Computed values

Within r2SCAN, low-density amorphous InGaZnO4 (5.53 g/cm³) with one O atom replaced by Cl (O site, bond lengths before defect formation: 1.85 Å to Ga, 1.93 Å to Zn, 2.14 Å to In, ε_F at CBM, vs. ½Cl2 and ½O2) (remark: a learned potential made the glass; not checked against measurements; one site in one model; includes a lasting rearrangement of the glass) is found to have an E^f (q = +1) of 0.62 eV.